Computed values

[HISS] Ga2NSb (Pmc21), -2.4% uniaxial strain along [100]: calculated electronic band gap = 0.0 eV
[HSE] Ca2NiPtGa (Imm2), at 3 GPa: calculated electronic band gap = 0.0 eV
[LDA] InAl2P2Sb (I-4m2): calculated electronic band gap = 0.9 eV
[B1WC] GaAlBP3 (P3m1), at 16 GPa: calculated electronic band gap = 1.2 eV